Relaxed structures from a DFT study of a Si vacancy near the interface of Si4O5N2 on Si(001)

They can include metastable forms and reference structures, such as a clean host or a free molecule. Learned potentials proposed many of the starting structures, and made any amorphous part.

A periodic cell (H6N22O54Si153), relaxed in r2SCAN:
235
Lattice="11.5491 0 0 0 11.5491 0 -0.5436 -0.5228 28.8671" pbc="T T T"
O 10.919 7.278 0.167
O 0.41 11.326 0.303
O 3.315 11.304 0.333
Si 10.316 11.399 0.507
Si 9.307 3.824 0.58
O 5.159 6.008 0.6
Si 4.958 11.237 0.634
Si 2.203 3.541 0.661
Si 4.581 7.519 0.66
Si 5.201 3.267 0.832
Si 9.477 7.431 1.011
Si 2.282 7.568 1.023
Si 1.857 11.33 1.128
Si 9.576 1.764 1.823
O 5.563 8.055 1.846
Si 5.48 5.218 2.044
Si 1.802 5.506 2.032
Si 9.565 9.562 1.972
Si 5.495 1.441 2.143
Si 1.847 1.805 2.24
Si 9.388 5.499 2.239
Si 5.546 9.646 2.295
Si 1.829 9.402 2.388
Si 7.595 1.685 3.272
Si 11.371 1.837 3.431
Si 11.414 5.538 3.44
Si 7.397 5.58 3.428
Si 7.628 9.629 3.401
Si 3.658 5.539 3.515
Si 11.352 9.435 3.526
Si 3.705 1.7 3.64
Si 3.7 9.545 3.748
Si 7.518 3.615 4.732
Si 7.505 7.589 4.716
Si 11.368 7.479 4.826
Si 7.574 11.449 4.843
Si 11.379 11.422 4.807
Si 3.712 3.663 4.926
Si 11.403 3.686 4.879
Si 3.708 7.492 4.885
Si 3.647 11.423 5.068
Si 9.416 7.517 6.144
Si 5.667 3.618 6.205
Si 9.432 3.686 6.17
Si 1.749 7.514 6.203
Si 5.648 7.521 6.198
Si 9.479 11.429 6.2
Si 1.774 3.678 6.266
Si 1.688 11.41 6.287
Si 5.64 11.368 6.266
Si 5.679 5.574 7.536
Si 9.452 5.617 7.548
Si 9.434 9.468 7.51
Si 5.632 1.73 7.608
Si 1.734 1.767 7.633
Si 9.462 1.781 7.577
Si 1.81 5.638 7.628
Si 1.728 9.433 7.587
Si 5.569 9.405 7.626
Si 3.688 1.716 8.933
Si -0.16 5.638 8.935
Si 3.793 5.641 8.928
Si 7.558 5.61 8.94
Si 7.531 9.474 8.914
Si 11.342 9.489 8.903
Si 7.544 1.743 8.951
Si 11.369 1.78 8.969
Si 3.614 9.377 9.001
Si -0.178 -0.159 10.318
Si 7.518 -0.174 10.325
Si -0.162 3.703 10.297
Si 3.704 3.688 10.258
Si 7.532 3.671 10.277
Si -0.148 7.603 10.269
Si 7.51 7.564 10.265
Si 3.648 11.325 10.319
Si 5.525 7.615 11.526
Si 9.447 3.646 11.616
Si 1.787 3.696 11.63
Si 5.607 3.661 11.632
Si 9.464 7.615 11.622
Si 1.785 7.675 11.614
Si 5.561 -0.177 11.671
Si 9.449 -0.151 11.685
Si 1.749 -0.146 11.707
Si 9.482 5.625 12.827
Si 5.505 5.69 12.816
Si 1.79 5.672 12.894
Si 5.563 1.744 13.024
Si 1.746 1.792 13.058
Si 9.441 1.767 13.056
Si 1.774 9.491 13.101
Si 5.575 9.47 13.059
Si 9.434 9.498 13.07
Si 7.508 5.797 14.015
Si -0.195 5.478 14.214
Si 3.685 5.688 14.302
Si -0.185 1.728 14.438
Si 7.479 1.73 14.385
Si 3.67 1.819 14.438
Si -0.185 9.441 14.42
Si 3.701 9.464 14.52
Si 7.53 9.615 14.493
Si 7.308 3.875 15.266
Si -0.131 7.378 15.525
Si 7.518 7.552 15.58
Si 3.599 3.82 15.74
Si -0.199 -0.209 15.82
Si 3.731 -0.098 15.814
Si -0.267 3.646 15.807
Si 3.728 7.485 15.872
Si 7.61 -0.022 16.048
Si 9.055 3.874 16.728
Si 5.612 4.455 16.794
Si 9.479 7.087 16.771
Si 5.773 6.806 16.948
Si 1.677 6.888 16.928
Si 1.743 0.177 17.027
H 1.741 1.676 17.045
Si 1.693 4.379 17.062
Si 5.573 -0.04 17.309
N 9.273 5.434 17.41
Si 9.671 -0.025 17.488
O 8.292 2.767 17.754
O 1.363 7.851 18.231
O 5.359 10.113 18.212
O 6.036 3.956 18.338
N 5.644 1.347 18.426
N 9.763 7.637 18.412
O 1.969 3.711 18.547
O 6.283 6.979 18.505
O 9.472 10.241 18.466
O 10.22 1.129 18.552
Si 6.898 2.601 18.597
Si 9.692 6.009 18.946
Si 1.839 -0.054 19.364
Si 9.381 8.94 19.423
O 11.125 5.446 19.456
N 3.556 -0.102 19.617
O 3.41 8.668 19.565
Si 4.424 9.941 19.556
Si 1.801 8.376 19.69
Si 4.535 1.324 19.791
Si 7.132 7.062 19.887
Si 10.862 1.325 20.05
N 1.039 1.487 19.954
Si 1.917 3.039 20.028
N 7.794 8.665 20.018
O 7.411 2.314 20.097
N 8.479 5.923 20.126
N 1.181 9.992 20.059
N 3.479 2.527 20.571
O 1.35 7.102 20.679
O 7.557 -0.304 20.81
Si 0.438 5.702 20.816
O 10.367 9.025 20.765
O 5.407 9.705 20.818
O 10.602 -0.005 20.924
O 10.149 2.507 20.908
H 6.136 6.834 20.934
O 1.319 4.295 20.971
Si 7.012 9.743 21.076
Si 7.049 1.186 21.23
Si -0.107 10.193 21.188
N 5.368 1.165 21.341
Si 9.01 5.646 21.733
N 10.746 5.867 22.031
H 2.901 0.523 22.089
Si 3.88 1.613 22.076
O 8.618 4.158 22.232
Si 9.25 2.675 22.273
O 7.993 1.655 22.455
O 8.098 6.697 22.561
O 7.314 9.271 22.61
O 0.538 10.364 22.678
Si 7.23 7.816 23.326
O 5.643 7.425 23.375
O 3.954 2.041 23.65
O 10.169 2.446 23.573
H 1.245 4.71 23.743
Si 10.96 6.157 23.721
O 10.804 7.742 24.075
Si 1.011 10.886 24.168
H 7.075 4.377 24.339
N 0.86 5.453 24.312
O 3.231 8.087 24.343
O 2.519 -0.072 24.372
O 9.647 5.531 24.462
O 0.058 0.554 24.628
Si 4.71 7.507 24.696
Si 3.588 1.034 24.918
Si 10.488 1.666 24.948
N 7.838 7.745 24.928
N 0.882 9.481 25.134
N 7.111 4.947 25.173
Si 8.386 6.081 25.323
Si 10.909 8.75 25.349
O 4.919 0.263 25.426
O 4.603 6.021 25.38
O 9.793 9.912 25.436
Si 2.199 8.496 25.55
O 9.212 0.918 25.611
N 5.381 8.612 25.832
O 11.005 2.781 25.985
Si 1.351 5.54 25.968
Si 7.062 8.825 26.046
N 7.277 10.547 26.033
O 3.035 1.945 26.136
Si 5.736 5.138 26.173
O 1.811 7.069 26.217
Si 8.905 11.01 26.251
O 2.481 4.462 26.399
Si 5.935 -0.088 26.661
O 10.884 7.908 26.725
O 2.961 9.37 26.665
N 5.102 3.665 26.801
N 8.873 6.148 26.949
Si 3.407 3.279 27.019
N 0.008 5.247 27.014
Si 4.456 9.093 27.183
O 6.495 1.291 27.306
Si -0.39 3.608 27.358
O 6.297 6.026 27.424
Si 10.462 6.503 27.429
O 7.458 8.373 27.563
O 9.236 11.001 27.843
Si 6.085 2.744 27.935
N 5.104 10.531 27.889
Si 7.63 6.786 27.957
O 0.728 2.82 28.207
O 4.381 7.879 28.231
O 9.895 3.585 28.333
O 7.439 3.433 28.49
H 1.216 7.288 28.535
N 3.196 2.972 28.735

A periodic cell (H6N22O54Si153, charge +1, net moment 1 μB), relaxed in r2SCAN:
235
Lattice="11.5491 0 0 0 11.5491 0 -0.5436 -0.5228 28.8671" pbc="T T T"
O 10.931 7.276 0.166
O 0.421 11.328 0.31
O 3.327 11.304 0.341
Si 10.328 11.399 0.51
Si 9.329 3.823 0.591
O 5.17 6.008 0.6
Si 4.971 11.236 0.629
Si 2.212 3.541 0.654
Si 4.595 7.521 0.657
Si 5.207 3.264 0.83
Si 9.49 7.431 1.006
Si 2.295 7.57 1.017
Si 1.869 11.328 1.13
Si 9.606 1.76 1.855
O 5.572 8.052 1.852
Si 5.494 5.216 2.039
Si 1.816 5.509 2.026
Si 9.583 9.56 1.975
Si 5.509 1.438 2.146
Si 1.866 1.806 2.241
Si 9.41 5.505 2.246
Si 5.56 9.645 2.291
Si 1.844 9.4 2.388
Si 7.605 1.686 3.283
Si 11.44 5.541 3.445
Si 7.412 5.585 3.422
Si 7.643 9.63 3.395
Si 11.414 1.803 3.464
Si 3.672 5.543 3.508
Si 11.37 9.431 3.53
Si 3.719 1.688 3.645
Si 3.715 9.546 3.747
Si 7.522 3.628 4.736
Si 7.53 7.591 4.709
Si 11.395 7.484 4.836
Si 7.612 11.446 4.842
Si 3.714 3.666 4.912
Si 11.396 3.683 4.874
Si 3.728 7.492 4.881
Si 11.445 11.381 4.859
Si 3.672 11.414 5.081
Si 9.438 7.521 6.142
Si 1.774 3.612 6.244
Si 5.651 3.622 6.21
Si 9.43 3.683 6.173
Si 1.784 7.519 6.216
Si 5.669 7.551 6.186
Si 9.519 11.425 6.201
Si 5.68 11.378 6.253
Si 1.766 11.305 6.379
Si 5.687 5.617 7.535
Si 9.418 5.618 7.538
Si 9.528 9.469 7.505
Si 1.733 1.725 7.638
Si 5.639 1.734 7.606
Si 9.466 1.777 7.576
Si 1.698 5.609 7.571
Si 5.674 9.436 7.613
Si 1.897 9.326 7.75
Si 3.688 5.335 8.726
Si 3.688 1.661 8.916
Si 7.55 1.757 8.95
Si 11.328 5.611 8.946
Si -0.128 9.463 8.928
Si 7.629 9.501 8.894
Si 11.365 1.757 8.973
Si 7.543 5.634 8.962
Si 3.913 9.23 9.204
Si -0.166 -0.176 10.328
Si 7.536 -0.156 10.322
Si 3.66 3.604 10.29
Si 7.506 3.685 10.273
Si 11.348 3.678 10.301
Si 7.479 7.612 10.258
Si 11.326 7.575 10.281
Si 3.692 11.314 10.334
Si 5.365 7.861 11.316
Si 1.73 3.651 11.647
Si 5.58 3.741 11.622
Si 9.41 3.654 11.625
Si 9.402 7.616 11.635
Si 1.768 -0.178 11.698
Si 5.584 -0.09 11.683
Si 9.456 -0.143 11.689
Si 1.618 7.548 11.721
Si 5.378 5.854 12.669
Si 9.409 5.631 12.841
Si 5.548 1.825 13.029
Si 1.696 5.584 12.972
Si 1.728 1.752 13.068
Si 9.42 1.775 13.06
Si 1.776 9.465 13.088
Si 9.418 9.506 13.072
Si 5.564 9.552 13.054
Si 7.381 5.87 13.938
Si 11.264 5.45 14.253
Si 3.649 5.718 14.277
Si -0.21 1.719 14.443
Si 3.654 1.837 14.439
Si 7.457 1.778 14.387
Si -0.191 9.431 14.405
Si 3.691 9.476 14.513
Si 7.512 9.643 14.486
Si 7.255 3.947 15.227
Si -0.159 7.377 15.523
Si 7.481 7.573 15.564
Si 3.58 3.846 15.722
Si -0.215 -0.221 15.814
Si 3.71 -0.085 15.806
Si 11.24 3.627 15.829
Si 3.703 7.499 15.866
Si 7.585 0.013 16.037
Si 9.013 3.907 16.699
Si 5.581 4.482 16.793
Si 9.446 7.104 16.762
Si 5.749 6.829 16.949
Si 1.651 6.902 16.924
Si 1.723 0.184 17.02
H 1.706 1.683 17.019
Si 1.667 4.394 17.056
Si 5.552 -0.028 17.302
N 9.253 5.452 17.399
Si 9.648 -0.015 17.481
O 8.242 2.777 17.686
O 1.341 7.871 18.219
O 5.348 10.126 18.203
O 6.014 3.973 18.327
N 5.614 1.366 18.404
N 9.733 7.656 18.397
O 10.199 1.146 18.535
O 1.968 3.716 18.528
O 6.271 6.995 18.498
O 9.434 10.255 18.456
Si 6.872 2.611 18.571
Si 9.677 6.027 18.937
Si 1.827 -0.041 19.359
O 11.116 5.472 19.44
Si 9.358 8.955 19.418
O 3.398 8.681 19.545
Si 4.412 9.953 19.548
N 3.543 -0.09 19.604
Si 1.79 8.391 19.68
Si 4.517 1.339 19.779
N 1.025 1.5 19.935
Si 7.118 7.071 19.887
Si 10.848 1.338 20.035
Si 1.905 3.051 20.016
N 7.776 8.673 20.019
O 7.414 2.31 20.057
N 8.47 5.934 20.119
N 1.169 10.005 20.051
N 3.464 2.539 20.562
O 1.344 7.115 20.666
O 10.354 9.039 20.75
O 7.545 -0.297 20.801
Si 0.429 5.718 20.803
O 5.391 9.719 20.812
O 10.59 0.007 20.907
O 10.142 2.521 20.898
O 1.307 4.309 20.949
H 6.12 6.833 20.93
Si 6.996 9.753 21.077
Si 7.044 1.198 21.207
Si -0.119 10.205 21.18
N 5.362 1.185 21.319
Si 9.007 5.659 21.727
N 10.743 5.881 22.022
H 2.899 0.535 22.081
Si 3.877 1.626 22.067
O 8.617 4.171 22.226
Si 9.245 2.687 22.265
O 7.982 1.672 22.432
O 8.099 6.712 22.555
O 7.299 9.282 22.611
O 0.527 10.374 22.669
Si 7.229 7.826 23.325
O 5.646 7.423 23.377
O 3.961 2.045 23.643
O 10.158 2.449 23.569
H 1.259 4.727 23.732
Si 10.963 6.164 23.715
O 10.804 7.748 24.075
Si 1.011 10.892 24.159
H 7.079 4.386 24.338
N 0.864 5.46 24.307
O 3.236 8.09 24.344
O 2.521 -0.065 24.363
O 9.651 5.535 24.456
O 0.058 0.559 24.621
Si 4.714 7.508 24.698
Si 3.592 1.037 24.911
Si 10.489 1.67 24.942
N 7.843 7.752 24.927
N 0.888 9.486 25.127
N 7.118 4.952 25.175
Si 8.392 6.087 25.319
Si 10.915 8.755 25.349
O 4.923 0.266 25.425
O 4.609 6.025 25.389
Si 2.203 8.501 25.548
O 9.8 9.916 25.45
O 9.217 0.924 25.618
N 5.387 8.615 25.833
O 11.011 2.784 25.981
Si 1.358 5.544 25.962
Si 7.069 8.83 26.046
N 7.284 10.551 26.037
O 3.045 1.95 26.132
Si 5.745 5.142 26.176
O 1.817 7.073 26.219
Si 8.911 11.017 26.256
O 2.488 4.467 26.401
Si 5.941 -0.083 26.656
O 10.895 7.911 26.726
O 2.964 9.372 26.668
N 5.114 3.669 26.808
N 8.881 6.153 26.946
Si 3.417 3.282 27.013
N 0.017 5.248 27.012
Si 4.461 9.098 27.179
O 6.503 1.293 27.309
Si -0.384 3.609 27.352
O 6.307 6.025 27.433
Si 10.472 6.505 27.424
O 7.465 8.377 27.565
Si 6.095 2.744 27.938
N 5.111 10.536 27.888
O 9.237 11.014 27.855
Si 7.64 6.79 27.952
O 0.732 2.82 28.208
O 4.392 7.889 28.237
O 9.905 3.584 28.336
O 7.447 3.418 28.524
H 1.228 7.293 28.531
N 3.204 2.971 28.734

A periodic cell (H6N22O54Si153, charge +1, net moment 1 μB), relaxed in r2SCAN:
235
Lattice="11.5491 0 0 0 11.5491 0 -0.5436 -0.5228 28.8671" pbc="T T T"
O 10.918 7.281 0.165
O 0.406 11.331 0.301
O 3.314 11.309 0.33
Si 10.312 11.403 0.498
Si 9.308 3.828 0.576
O 5.158 6.01 0.594
Si 4.957 11.239 0.622
Si 2.201 3.543 0.652
Si 4.582 7.522 0.651
Si 5.199 3.268 0.823
Si 9.475 7.434 1.002
Si 2.281 7.57 1.011
Si 1.854 11.332 1.12
Si 9.577 1.765 1.823
O 5.559 8.055 1.845
Si 5.48 5.218 2.034
Si 1.801 5.51 2.022
Si 9.563 9.565 1.961
Si 5.494 1.441 2.135
Si 1.846 1.808 2.233
Si 9.389 5.504 2.233
Si 5.544 9.648 2.284
Si 1.827 9.403 2.376
Si 7.591 1.691 3.266
Si 11.375 1.826 3.429
Si 11.415 5.539 3.43
Si 7.397 5.583 3.416
Si 7.626 9.632 3.388
Si 3.656 5.541 3.503
Si 11.349 9.435 3.514
Si 3.705 1.7 3.63
Si 3.697 9.547 3.736
Si 7.512 3.622 4.725
Si 7.51 7.592 4.7
Si 11.366 7.483 4.813
Si 11.391 11.409 4.81
Si 7.585 11.451 4.831
Si 3.707 3.665 4.912
Si 11.388 3.683 4.862
Si 3.709 7.494 4.869
Si 3.65 11.422 5.057
Si 9.416 7.521 6.133
Si 1.759 3.65 6.236
Si 5.656 3.628 6.199
Si 9.423 3.687 6.162
Si 1.75 7.512 6.184
Si 5.651 7.529 6.176
Si 5.649 11.385 6.244
Si 9.487 11.432 6.192
Si 1.707 11.385 6.299
Si 5.677 5.593 7.524
Si 9.429 5.622 7.536
Si 9.461 9.471 7.499
Si 5.631 1.736 7.6
Si 1.73 1.754 7.625
Si 9.459 1.783 7.57
Si 1.746 5.616 7.572
Si 1.765 9.398 7.61
Si 5.62 9.419 7.591
Si 3.724 5.528 8.825
Si 3.684 1.706 8.919
Si 7.542 1.754 8.944
Si 7.542 5.621 8.943
Si 11.361 5.624 8.925
Si 7.561 9.497 8.902
Si 11.364 9.494 8.902
Si 11.364 1.777 8.962
Si 3.704 9.391 8.989
Si -0.168 7.595 10.247
Si -0.175 -0.157 10.317
Si 7.525 -0.159 10.323
Si -0.179 3.697 10.294
Si 3.683 3.66 10.264
Si 7.521 3.68 10.272
Si 7.513 7.588 10.251
Si 3.665 11.33 10.326
Si 1.764 3.675 11.63
Si 5.596 3.687 11.621
Si 9.432 3.652 11.615
Si 9.455 7.625 11.634
Si 5.564 7.709 11.578
Si 1.754 -0.147 11.698
Si 5.573 -0.139 11.676
Si 9.453 -0.139 11.684
Si 1.664 7.624 11.718
Si 9.46 5.63 12.827
Si 5.458 5.722 12.792
Si 1.765 5.617 12.938
Si 5.557 1.779 13.028
Si 1.741 1.782 13.065
Si 9.435 1.777 13.058
Si 1.791 9.507 13.109
Si 5.592 9.538 13.106
Si 9.437 9.513 13.074
Si 7.477 5.836 14
Si -0.231 5.477 14.236
Si 3.672 5.702 14.318
Si -0.193 1.73 14.44
Si 3.665 1.832 14.442
Si 7.474 1.756 14.386
Si -0.181 9.444 14.421
Si 3.704 9.481 14.543
Si 7.548 9.646 14.519
Si 7.29 3.909 15.255
Si -0.139 7.385 15.53
Si 7.507 7.571 15.584
Si 3.592 3.829 15.748
Si -0.199 -0.205 15.821
Si 3.723 -0.078 15.825
Si -0.278 3.642 15.818
Si 3.718 7.498 15.885
Si 7.608 0.012 16.058
Si 9.043 3.893 16.721
Si 5.602 4.472 16.799
Si 9.469 7.1 16.776
Si 1.665 6.899 16.939
Si 1.735 0.191 17.036
H 1.722 1.69 17.036
Si 5.766 6.822 16.957
Si 1.683 4.39 17.071
Si 5.567 -0.026 17.316
N 9.271 5.447 17.407
Si 9.667 -0.015 17.492
O 8.275 2.776 17.726
O 1.351 7.869 18.23
O 5.357 10.124 18.209
O 6.035 3.971 18.336
N 5.635 1.365 18.42
N 9.754 7.65 18.409
O 10.22 1.144 18.543
O 1.967 3.716 18.545
O 6.282 6.991 18.505
O 9.457 10.249 18.46
Si 6.892 2.611 18.592
Si 9.69 6.021 18.948
Si 1.837 -0.042 19.373
O 11.127 5.463 19.449
Si 9.372 8.951 19.425
N 3.554 -0.09 19.611
O 3.406 8.679 19.552
Si 4.421 9.951 19.555
Si 1.798 8.389 19.692
Si 4.53 1.337 19.792
Si 7.129 7.07 19.894
Si 10.858 1.337 20.047
N 1.036 1.497 19.953
Si 1.913 3.049 20.032
N 7.788 8.673 20.019
O 7.418 2.316 20.082
N 8.477 5.93 20.123
N 1.179 10.003 20.061
N 3.475 2.538 20.571
O 1.35 7.112 20.675
O 7.553 -0.297 20.803
Si 0.436 5.713 20.815
O 10.364 9.035 20.759
O 5.402 9.715 20.816
O 10.594 0.003 20.913
O 10.147 2.519 20.902
H 6.128 6.837 20.934
O 1.315 4.306 20.966
Si 7.006 9.752 21.079
Si 7.051 1.195 21.224
Si -0.113 10.203 21.189
N 5.369 1.18 21.334
Si 9.008 5.655 21.733
N 10.744 5.877 22.027
H 2.906 0.531 22.085
Si 3.882 1.623 22.077
O 8.615 4.167 22.227
Si 9.25 2.686 22.27
O 7.994 1.664 22.447
O 8.096 6.711 22.552
O 7.308 9.281 22.612
O 0.531 10.376 22.675
Si 7.227 7.825 23.325
O 5.641 7.429 23.371
O 3.956 2.05 23.649
O 10.17 2.456 23.568
H 1.239 4.709 23.742
Si 10.96 6.163 23.719
O 10.805 7.747 24.076
Si 1.008 10.894 24.167
H 7.069 4.385 24.334
N 0.859 5.456 24.308
O 3.229 8.093 24.339
O 2.517 -0.065 24.365
O 9.643 5.537 24.453
O 0.056 0.562 24.627
Si 4.707 7.511 24.691
Si 3.586 1.039 24.915
Si 10.486 1.674 24.944
N 7.837 7.751 24.925
N 0.881 9.489 25.13
N 7.109 4.952 25.17
Si 8.384 6.085 25.318
Si 10.909 8.757 25.348
O 4.918 0.268 25.423
O 4.6 6.027 25.378
O 9.792 9.918 25.434
Si 2.197 8.503 25.545
O 9.209 0.926 25.605
N 5.38 8.617 25.827
O 11.003 2.788 25.982
Si 1.35 5.546 25.963
Si 7.062 8.83 26.042
N 7.276 10.552 26.028
O 3.034 1.948 26.135
Si 5.733 5.144 26.168
O 1.806 7.076 26.213
Si 8.903 11.018 26.243
O 2.478 4.467 26.399
Si 5.935 -0.083 26.654
O 10.881 7.917 26.726
O 2.959 9.374 26.663
N 5.101 3.67 26.799
N 8.872 6.152 26.944
Si 3.406 3.284 27.013
N 0.008 5.254 27.012
Si 4.455 9.098 27.175
O 6.496 1.295 27.304
Si -0.392 3.615 27.352
O 6.294 6.029 27.422
Si 10.461 6.509 27.424
O 7.457 8.378 27.561
O 9.231 11.012 27.838
Si 6.084 2.748 27.928
Si 7.628 6.791 27.948
N 5.104 10.535 27.883
O 0.723 2.824 28.205
O 4.381 7.887 28.229
O 9.895 3.591 28.331
O 7.435 3.434 28.496
H 1.213 7.293 28.525
N 3.194 2.975 28.731

A periodic cell (H6N22O54Si153, charge +1, net moment 1 μB), relaxed in r2SCAN:
235
Lattice="11.5491 0 0 0 11.5491 0 -0.5436 -0.5228 28.8671" pbc="T T T"
O 10.926 7.276 0.168
O 0.413 11.323 0.314
O 3.32 11.298 0.342
Si 10.319 11.396 0.51
Si 9.321 3.819 0.592
O 5.162 6.003 0.602
Si 4.963 11.232 0.631
Si 2.205 3.537 0.66
Si 4.589 7.517 0.658
Si 5.199 3.259 0.833
Si 9.485 7.428 1.009
Si 2.289 7.566 1.02
Si 1.862 11.324 1.133
O 5.57 8.048 1.85
Si 9.592 1.752 1.851
Si 5.485 5.212 2.042
Si 1.811 5.505 2.031
Si 9.574 9.556 1.979
Si 5.498 1.433 2.15
Si 1.857 1.801 2.245
Si 9.403 5.5 2.247
Si 5.552 9.64 2.294
Si 1.837 9.395 2.391
Si 7.594 1.683 3.285
Si 11.431 5.534 3.447
Si 7.405 5.579 3.424
Si 7.634 9.626 3.4
Si 11.397 1.795 3.457
Si 3.665 5.537 3.515
Si 11.362 9.423 3.532
Si 3.71 1.686 3.65
Si 3.708 9.538 3.75
Si 7.506 3.623 4.742
Si 7.519 7.585 4.714
Si 11.392 7.477 4.839
Si 7.602 11.442 4.847
Si 3.705 3.66 4.921
Si 11.387 3.667 4.867
Si 3.722 7.486 4.888
Si 11.437 11.374 4.857
Si 3.665 11.407 5.081
Si 9.432 7.516 6.14
Si 1.753 3.612 6.238
Si 5.643 3.638 6.222
Si 9.421 3.679 6.167
Si 1.776 7.5 6.225
Si 5.661 7.537 6.199
Si 9.512 11.425 6.202
Si 5.667 11.38 6.261
Si 1.759 11.302 6.379
Si 9.411 5.613 7.536
Si 9.521 9.465 7.503
Si 1.734 1.721 7.632
Si 5.631 1.74 7.606
Si 9.462 1.777 7.576
Si 1.72 5.577 7.566
Si 5.652 5.611 7.556
Si 5.669 9.43 7.613
Si 1.895 9.316 7.745
Si 3.669 5.476 8.833
Si 3.683 1.679 8.924
Si 7.544 1.763 8.947
Si 11.336 5.596 8.922
Si -0.131 9.473 8.922
Si 7.621 9.507 8.895
Si 11.366 1.759 8.965
Si 7.529 5.637 8.952
Si 3.905 9.241 9.216
Si 11.325 7.564 10.248
Si -0.166 -0.171 10.326
Si 7.534 -0.149 10.322
Si 3.664 3.621 10.263
Si 7.502 3.692 10.271
Si 11.351 3.679 10.299
Si 7.483 7.612 10.251
Si 3.698 11.324 10.325
Si 5.365 7.881 11.329
Si 1.744 3.643 11.632
Si 5.571 3.748 11.614
Si 9.41 3.652 11.617
Si 9.4 7.616 11.642
Si 1.773 -0.161 11.687
Si 5.584 -0.077 11.684
Si 9.457 -0.137 11.685
Si 1.512 7.553 11.797
Si 5.392 5.862 12.661
Si 9.418 5.627 12.836
Si 5.554 1.839 13.026
Si 1.727 5.564 12.973
Si 1.734 1.759 13.069
Si 9.424 1.779 13.059
Si 1.805 9.492 13.09
Si 9.428 9.512 13.069
Si 5.585 9.565 13.057
Si 7.388 5.877 13.936
Si 11.27 5.466 14.25
Si 3.673 5.727 14.282
Si -0.203 1.724 14.439
Si 3.662 1.844 14.438
Si 7.462 1.784 14.385
Si -0.187 9.43 14.405
Si 3.714 9.485 14.523
Si 7.523 9.655 14.494
Si 7.264 3.953 15.224
Si -0.147 7.383 15.529
Si 7.492 7.58 15.561
Si 3.591 3.851 15.723
Si -0.203 -0.215 15.812
Si 3.719 -0.074 15.81
Si -0.295 3.633 15.824
Si 3.714 7.507 15.871
Si 7.595 0.023 16.04
Si 9.02 3.914 16.696
Si 5.593 4.487 16.791
Si 9.452 7.109 16.765
Si 5.762 6.834 16.948
Si 1.663 6.906 16.93
Si 1.732 0.191 17.024
H 1.711 1.69 17.02
Si 1.679 4.399 17.058
Si 5.561 -0.022 17.306
N 9.26 5.457 17.399
Si 9.654 -0.012 17.481
O 8.254 2.783 17.687
O 1.348 7.876 18.221
O 5.355 10.13 18.203
O 6.026 3.977 18.325
N 5.623 1.371 18.405
N 9.74 7.66 18.398
O 10.211 1.148 18.532
O 1.975 3.719 18.529
O 6.281 7 18.497
O 9.439 10.258 18.455
Si 6.883 2.615 18.571
Si 9.684 6.03 18.939
Si 1.833 -0.037 19.363
O 11.123 5.476 19.44
Si 9.363 8.958 19.42
O 3.404 8.685 19.545
Si 4.418 9.957 19.549
N 3.55 -0.085 19.603
Si 1.796 8.395 19.684
Si 4.525 1.345 19.781
N 1.032 1.504 19.937
Si 7.124 7.074 19.889
Si 10.855 1.342 20.036
Si 1.912 3.055 20.018
N 7.782 8.676 20.021
O 7.424 2.311 20.056
N 8.475 5.937 20.118
N 1.176 10.009 20.053
N 3.47 2.542 20.564
O 1.348 7.12 20.667
O 10.36 9.042 20.749
O 7.551 -0.296 20.802
Si 0.433 5.721 20.806
O 5.396 9.722 20.813
O 10.595 0.009 20.904
O 10.148 2.523 20.898
O 1.312 4.313 20.95
H 6.123 6.835 20.928
Si 7.001 9.755 21.08
Si 7.051 1.2 21.208
Si -0.114 10.208 21.181
N 5.37 1.19 21.319
Si 9.01 5.661 21.728
N 10.746 5.882 22.024
H 2.909 0.532 22.078
Si 3.884 1.626 22.07
O 8.62 4.172 22.222
Si 9.251 2.689 22.266
O 7.989 1.673 22.433
O 8.097 6.714 22.551
O 7.301 9.282 22.613
O 0.529 10.375 22.67
Si 7.228 7.825 23.327
O 5.644 7.423 23.377
O 3.963 2.044 23.645
O 10.162 2.452 23.57
H 1.241 4.707 23.742
Si 10.962 6.163 23.718
O 10.805 7.746 24.077
Si 1.01 10.891 24.162
H 7.073 4.382 24.341
N 0.86 5.453 24.31
O 3.234 8.087 24.344
O 2.519 -0.065 24.362
O 9.645 5.536 24.453
O 0.055 0.557 24.621
Si 4.712 7.506 24.698
Si 3.591 1.036 24.914
Si 10.487 1.67 24.945
N 7.84 7.75 24.928
N 0.885 9.486 25.128
N 7.115 4.949 25.178
Si 8.388 6.084 25.321
O 4.92 0.263 25.427
O 4.606 6.022 25.388
Si 10.913 8.754 25.351
O 9.797 9.915 25.446
Si 2.201 8.498 25.547
O 9.214 0.923 25.614
N 5.384 8.613 25.833
O 11.011 2.782 25.983
Si 1.353 5.54 25.966
Si 7.066 8.827 26.048
N 7.28 10.549 26.037
O 3.04 1.948 26.133
Si 5.74 5.139 26.178
O 1.81 7.07 26.215
Si 8.908 11.015 26.254
O 2.483 4.464 26.404
Si 5.938 -0.086 26.66
O 10.89 7.911 26.728
O 2.961 9.369 26.668
N 5.108 3.666 26.811
N 8.878 6.151 26.948
Si 3.412 3.279 27.017
N 0.011 5.246 27.015
Si 4.457 9.093 27.181
O 6.498 1.29 27.311
Si -0.39 3.607 27.356
O 6.302 6.023 27.434
Si 10.468 6.505 27.427
O 7.462 8.374 27.566
Si 6.089 2.741 27.942
N 5.106 10.531 27.89
O 9.236 11.009 27.851
Si 7.636 6.787 27.954
O 0.724 2.819 28.214
O 4.385 7.882 28.235
O 9.893 3.578 28.331
O 7.438 3.419 28.526
H 1.221 7.29 28.535
N 3.197 2.966 28.736
